First-principles data

ωB97M-V//ωB97X-D3(BJ) run on gas-phase dissociation Te(NEt2)(OH)⁻ → Te(NEt2) + OH⁻ (remark: not checked against measurements) finished: energy change on dissociation at 0 K = 1.62 eV
rev-vdW-DF2 run on H₂* + F* → HF* + H* on Ir(211) (14.6 F/nm² precoverage), cell cross-section 1.09 nm^2 (remark: this method missed its lab check on clean surfaces' barriers; the layer rearranges into a higher form than its reference, and a lower one may exist; the layer has a lower arrangement that the search missed; a lower minimum lies just before the saddle; the top lies below the separated reactants or products) finished: activation energy relative to the separately adsorbed reactants = -0.01 eV
r2SCAN ΔSCF on r2SCAN+rVV10 geometries run on dried amorphous SiO₂ substrate with exposed, strained silicon sites and 1.4 × 10¹⁴ free OH groups per cm², Cl atom (bonded to Hf, and to Si of the surface; Cl-Hf 2.65 Å, Cl-surface Si 2.21 Å) of intact adsorbed HfCp2Cl2, 0.69 nm⁻² coverage (remark: its lab check passed, but had no case like this; one small patch, and a learned potential made the glass; the surface is metastable, as it has a lower form) finished: Cl 2p3/2 BE (vs. E_vac of the adsorbate-free surface, one-point calibration to experiment) = 205.99 eV
DFT (PBEsol) run on Sn in I4₁/amd, β-Sn-type lattice sheared on (010) toward [001], with every other stress component relaxed (remark: so low a stress is rough, and there may be a later peak; past the peak, where the crystal may have given way) finished: shear component of the Cauchy stress at an imposed shear strain of 7.9% = 1.02 GPa
harmonic transition-state theory on r2SCAN+rVV10//rev-vdW-DF2 run on the reaction NH3* + Br* → NH2* + HBr* on Si-terminated HfSi(210) (axes b < c < a) (remark: the same calculation in rev-vdW-DF2 missed its lab check on barriers; a lower path, on which other bonds change too, may exist) finished: log₁₀(k1/s⁻¹), forward step, per site with θ = 1 for each adsorbed reactant, T = 200 °C = -10.4, log₁₀(k1/s⁻¹), forward step, per site with θ = 1 for each adsorbed reactant, T = 300 °C = -6.4, log₁₀(k1/s⁻¹), forward step, per site with θ = 1 for each adsorbed reactant, T = 400 °C = -3.6, log10(k_rev/s⁻¹) at 300 °C, per site at unit coverages = 9.2
harmonic transition-state theory on RPBE//rev-vdW-DF2 run on reaction SiH4* → SiH3* + H* on Si-terminated PtSi(011) (axes b < a < c) precovered with 3.8 CH2CHCH2 per nm², cell cross-section 1.58 nm^2 (remark: the barrier may be too low, as DFT didn't follow the whole path) finished: log10(k_rev/s⁻¹) at 300 °C, per site at unit coverages = -3.7, log10 γ (reaction probability per gas-phase collision with the surface, no blocking by the layer, 300 °C) = -14.9
DD-r2SCAN run on rock-salt MgO, Al–vacancy defect pair (Al_Mg–V_Mg), charge-state-specific ground-state geometry (remark: not checked against measurements) finished: P_min (q = -1, EF at VBM), lowest principal value of the elastic dipole tensor Pij (P > 0 for expansion) = -4.2 eV, second-largest principal value of the elastic dipole tensor Pij at q = -1 with the Fermi level at the valence band edge (positive sign for expansion) = -1.8 eV, elastic dipole tensor, max. principal value (q = -1, EF at VBM, > 0 for expansion) = -1.4 eV
r2SCAN on HSE06 geometries run on β-Si₃N₄ in P6₃/m, C–Si defect pair (C_N–Si_N), charge -1, spin 1/2, on the N site with 3 Si at a mean 1.73 Å and the N site with 3 Si at a mean 1.73 Å, about C1 symmetry, nucleus: Si with 3 N at 1.74 to 1.79 Å and 1 C at 1.86 Å, 2.79 Å from the atom with the most spin (remark: this charge is never the stable one; the isotropic part lacks core polarization) finished: A_iso(²⁹Si) = -11.5 MHz, axial component b of the ²⁹Si hyperfine tensor (A∥ = a + 2b) = -5.01 MHz
DFT (r2SCAN) run on zinc and germanium co-doped zinc blende AlN, 16.7 at.% Zn and 16.7 at.% Ge on the cation sublattice, stress-free, Al₃₂Zn₈Ge₈N₄₈ SQS supercell, one configuration (remark: not checked against measurements) finished: ΔE relative to wurtzite = 0.0 meV per formula unit
DFT (PBEsol) run on diffusion of the pair of substitutional Ag and a vacancy on Si sites along the (112)[1-10] symmetric tilt grain boundary in C11b WSi2 (remark: not checked against measurements) finished: migration barrier along [111̄] = 3.43 eV
HSE06 on r2SCAN geometries run on amorphous In-Ga-Zn oxide (In:Ga:Zn = 5:1:3), O atom (bonded to 1 In and 2 Ga; 3.03 Å from the defect) at interstitial H (charge -1; as a hydroxyl; nearest metals In at 2.5 Å, In at 2.6 Å, In at 2.6 Å, Ga at 2.7 Å and Zn at 3.0 Å) (remark: such values missed their lab check; a learned potential made the glass; it may ionize in a larger cell; metals trap two of the electrons, and in HSE06 such forms are almost never as stable as charge +1) finished: ¹⁷O quadrupolar coupling constant C_Q = 5.21 MHz
HSE06 on r2SCAN geometries run on non-crystalline In-Zn oxide of metal composition In:Zn = 1:5, O atom (neighbours Zn at 1.90 Å (which has 4 O), Zn at 2.06 Å (4 O), In at 2.15 Å (3 O), In at 2.42 Å (6 O); 2.44 Å from the defect) at an O vacancy with one H 3.5 Å away (charge -1; as H on metal; the missing O was bonded to 1 In and 3 Zn; the metals nearest to the vacant site are In at 1.6 Å, Zn at 1.9 Å, Zn at 2.6 Å, Zn at 2.6 Å and Zn at 3.0 Å) (remark: such values missed their lab check; a learned potential made the glass; metals trap two of the electrons, and in HSE06 such forms are almost never as stable as charge +1; includes a lasting rearrangement of the glass) finished: ¹⁷O quadrupolar coupling constant C_Q = 2.44 MHz, EFG asymmetry parameter η = 0.53
DLPNO-CCSD(T)/CBS//B3LYP-D4 plus ωB97M-V/SMD solvation run on aqueous reaction with reactants H₂O₂ and GeH₂F(SiH₃) and products H₂O and GeH₂F(OSiH₃), un-ionized molecules at 1 M in pure water, without explicit solvation (remark: checked against only a few measurements) finished: G(products) − G(reactants) at 25 °C = -455.6 kJ/mol
rev-vdW-DF2 with HSE06 band edges run on HfSiO4 in I41/amd, interstitial Cu, with the pure elements as reservoirs (remark: a lower state may be missing; not checked against measurements) finished: formation energy ΔEf with the Fermi level at the center of the bandgap = 3.44 eV, most stable charge state with the Fermi level at midgap = 1 e
r2SCAN+rVV10 run on SiMe3(NHSiMe3) adsorbed on bare In0.5Ga0.5As(110), molecularly adsorbed at 0.51 per nm² (remark: this method missed its lab check; the alloy is an ordered stand-in) finished: adsorption energy (negative if bound) = -0.92 eV
ωB97M-V with measured sublimation enthalpies and rev-vdW-DF2's formation energy of the solid run on the reaction Ti(N(CH3)2)4(g) + 6 SiH2I2(g) → TiSi2(s) + 4 SiHI3(g) + 4 CH3NCH2(g) + 6 H2(g) (remark: this method missed its lab check) finished: ΔH_298K for the reaction = 3.40 eV
HSE06 on r2SCAN geometries run on amorphous phase of In-Ga-Zn-O with 3:2:1 cation stoichiometry, O atom (bonded to 2 In and 2 Ga; 2.73 Å from the defect) at an O vacancy holding one H (charge -1; as H on metal; the missing O was bonded to 1 In, 1 Ga and 2 Zn; nearest metals Ga at 1.8 Å, Zn at 2.1 Å, In at 2.4 Å, Zn at 2.7 Å and Ga at 3.2 Å) (remark: such values missed their lab check; a learned potential made the glass; it may ionize in a larger cell; metals trap two of the electrons, and in HSE06 such forms are almost never as stable as charge +1) finished: ¹⁷O quadrupolar coupling constant C_Q = -3.45 MHz
hybrid DFT (HSE06) run on 4H-SiC in P6₃mc, S–C defect pair (S_C–Cᵢ), quasi-cubic (k) C site, total magnetic moment 1 μB for q = +3 and 0 μB for q = +2, metastable configuration for q = +2 (remark: the pair isn't bound at some charges; such values missed their lab check) finished: ΔE_rel at q = +3, initial geometry q = +2 = 0.80 eV, HR factor, q = +3, starting at the q = +2 geometry = 21, ħΩ (charge +3, +3/+2 configuration coordinate) = 35 meV, ΔE_rel at q = +2, initial geometry q = +3 = 0.68 eV, HR factor, q = +2, starting at the q = +3 geometry = 13, ħΩ (charge +2, +3/+2 configuration coordinate) = 50 meV
r2SCAN+rVV10 run on bare InAs(110), reaction TiCl4 → TiCl3* + Cl* (dissociative adsorption), 1.57 nm² cell (remark: this method missed its lab check on barriers) finished: activation barrier from the adsorbed state = 0.24 eV, transition-state energy relative to the separated reactants = -0.80 eV, reverse activation energy = 0.29 eV, overall reaction barrier, maximum energy rise from any state to a subsequent state = 0.24 eV
hybrid DFT (HSE06) run on C in Fd3̄m, Be–N defect pair (Be_C–N_C), charge +1, spin 1, about C3v symmetry, nucleus: N with 3 C at 1.51 Å and 1 Be at 1.59 Å, part of the defect, 2.75 Å from the atom with the most spin finished: p-projected spin magnetization within the atom's PAW sphere = 0.004 electrons
DFT (r2SCAN) run on sigma-5 (210)[001] symmetric tilt grain boundary in fcc Cu with Pt impurity, one solute per 0.86 nm² of boundary area (remark: only its sign was checked against measurements) finished: ΔW_sep per solute atom (Rice-Wang), as-cleaved solute site, negative for embrittlement = 0.65 eV, Δ(2γ_int), solute left at its as-cleaved site = 0.12 J/m2
DFT (r2SCAN) run on θ-Al₂O₃ in C2/m, interstitial Ca atom, in the lowest-energy configuration along its migration path (remark: not checked against measurements) finished: V_rel (q = +2, EF = VBM) = 19.0 Å3, relaxation volume of the defect with charge +2, electron chemical potential at the CBM = 33.4 Å3
HSE06+D3(BJ) run on Se vacancy decorated with Cl near the amorphous HfO₂/monolayer WSe₂ interface, located in the single layer of WSe₂, 1.6 Å off interface #1 (remark: one site in one model; its depth differs with its charge; not checked against measurements) finished: dissociation energy for release of a free Cl atom, defect charge q = -1 in both initial and final states = 3.80 eV, dissociation energy for release of a free Cl atom, defect charge q = -2 in both initial and final states = 4.25 eV, energy released on binding a free Cl atom, Fermi level at the conduction band minimum of monolayer WSe₂ = 4.25 eV
r2SCAN+rVV10 run on vacuum-separated ZrO₂ (1̄11) slab containing 6 cation layers and constructed from the monoclinic structure (space group P21/c), 2 H₂O on each face, 2 Gd_Zr + 1 V_O per 44 Å² cell, dopants in the subsurface cation layer (remark: this method missed its lab check) finished: segregation energy relative to the film center (negative if favorable) = -0.244 eV per Gd